Compound, Symmetry, lab value, Method, Result
CsTlBeBr4, P2_1/m, -, r²SCAN+rVV10 shifted to the HSE06 gap, "n (E ∥ b, λ = 589 nm) 1.92; index of refraction at 589 nm almost perpendicular to the ab-plane 1.95; refractive index at 589 nm in a direction 6° from the a axis 1.97"
V2O5, P2_1/c, V2O5 (Pmmn): refractive index 2.42, r²SCAN+rVV10 shifted to the HSE06 gap, "n (E ∥ b, λ = 589 nm) 2.14; refractive index at 589 nm in a direction 45° from the a axis 2.21; refractive index at 21° from [001] at a wavelength of 589 nm 2.30"
CuAl2Cr3Se8, R3m, -, r²SCAN shifted to the HSE06 gap, ordinary refractive index at 589 nm 3.66; c-axis refractive index at 589 nm 4.42
Sn6TaOF15, Cc, -, r²SCAN shifted to the HSE06 gap, "n (E ∥ b, λ = 589 nm) 1.74; refractive index at 589 nm in a direction 25° from the a axis 1.77; refractive index at 26° from [001] at a wavelength of 589 nm 1.83"